Calculated properties

| formula | space group | functional | remark | energy of formation [eV/atom] |
|---|---|---|---|---|
| BiAsTa2O8 | P-1 | r²SCAN | - | -2.36 |
| TaGe | I41/amd | MS2 | doubtful: it includes the strain energy of another functional's geometry | -0.04 |
| Ti2VC2Si | P63mc | N12 | - | -0.82 |
| Al2Sn2Se3S | Fmm2 | OFR2 | - | -0.66 |